Computed values

r²SCAN with HSE06 band edges gives Ge on Mg's site in MgAl2O4 spinel in Fd-3m (with the pure elements as reservoirs) (remark: not checked against measurements) a defect formation enthalpy with the Fermi energy at midgap of 4.12 eV and a most stable charge state with the Fermi level at midgap of 2 e.

r²SCAN with HSE06 band edges gives the Fe interstitial (Feᵢ) in zinc selenide (μi = μi(pure element) for every species) (remark: a lower state may be missing; not checked against measurements) a defect formation enthalpy with the Fermi energy at midgap of 2.25 eV and a most stable charge state with the Fermi level at midgap of 1 e.

r²SCAN+rVV10 with HSE06 band edges predicts that the C interstitial (Cᵢ) in Ge₄Se₃S in P-1, triclinic (alloy with ordered site occupancies, growth conditions best suited to forming the defect, μ_C − μ_C(elemental) = 0 eV) (remark: a lower state may be missing; not checked against measurements) has a defect formation enthalpy with the Fermi energy at midgap of 2.87 eV.

HSE06 predicts that Al-site Hf (HfAl) in In₃AlAs₄ in P-43m, cubic (ordered compound, μi set to the pure elements) (remark: a hybrid suits this metal reservoir poorly; not checked against measurements) has a defect formation enthalpy with the Fermi energy at midgap of 0.20 eV, a most stable charge state with the Fermi level at midgap of 1 e and an E_f(q = +1, EF = E_VBM) of -0.32 eV.

r²SCAN with HSE06 band edges predicts that Si-site Fe (FeSi) in 3C-silicon carbide in F-43m, cubic (μi = μi(pure element) for every species) (remark: not checked against measurements) has a defect formation enthalpy with the Fermi energy at midgap of 3.76 eV and a most stable charge state with the Fermi level at midgap of 0.00 e.

rev-vdW-DF2 with HSE06 band edges gives As on Hf's site in monoclinic HfO2 in P21/c (with the pure elements as reservoirs) (remark: not checked against measurements) a defect formation enthalpy with the Fermi energy at midgap of 7.64 eV and a most stable charge state with the Fermi level at midgap of -1 e.

HSE06 gives W on a lattice site (WGe) in germanium (μi = μi(pure element) for every species) (remark: an unsure finite-size correction; a hybrid suits this metal reservoir poorly; not checked against measurements) a defect formation enthalpy with the Fermi energy at midgap of 3.71 eV, a most stable charge state with the Fermi level at midgap of 0.00 e, an E_f(q = 0, EF = E_VBM) of 3.71 eV and an E_f(q = -1, EF = E_VBM) of 4.41 eV.

HSE06 gives Se-site Sb (SbSe) in 2H-tungsten diselenide in P6₃/mmc, hexagonal (μi = μi(pure element) for every species) (remark: not checked against measurements) a defect formation enthalpy with the Fermi energy at midgap of 1.84 eV, a most stable charge state with the Fermi level at midgap of -1 e, an E_f(q = 0, EF = E_VBM) of 2.46 eV and an E_f(q = -1, EF = E_VBM) of 2.59 eV.

HSE06 predicts that the C interstitial (Cᵢ) in ScAl₇N₈ in Cm, monoclinic (ordered compound, μi set to the pure elements) (remark: a lower state may be missing; not checked against measurements) has a defect formation enthalpy with the Fermi energy at midgap of 5.30 eV, a most stable charge state with the Fermi level at midgap of 1 e, an E_f(q = +4, EF = E_VBM) of -2.15 eV, an E_f(q = +3, EF = E_VBM) of -1.07 eV, an E_f(q = +2, EF = E_VBM) of 0.31 eV and an E_f(q = +1, EF = E_VBM) of 2.61 eV.

HSE06 predicts that O-site F (FO) in zinc oxide (μi = μi(pure element) for every species) (remark: not checked against measurements) has a defect formation enthalpy with the Fermi energy at midgap of -1.51 eV, a most stable charge state with the Fermi level at midgap of 1 e and an E_f(q = +1, EF = E_VBM) of -2.79 eV.

rev-vdW-DF2 with HSE06 band edges predicts that Al-site As (AsAl) in α-aluminum fluoride (μi = μi(pure element) for every species) (remark: not checked against measurements) has a defect formation enthalpy with the Fermi energy at midgap of 7.34 eV and a most stable charge state with the Fermi level at midgap of 0.00 e.

rev-vdW-DF2 with HSE06 band edges predicts that Sn on S's site in 3R-MoS2 in R3m (on the 3a site with 3 Mo neighbours at a mean 2.40 Å, with the pure elements as reservoirs) (remark: not converged with the cell's size; not checked against measurements) has a defect formation enthalpy with the Fermi energy at midgap of 2.81 eV and a most stable charge state with the Fermi level at midgap of -1 e.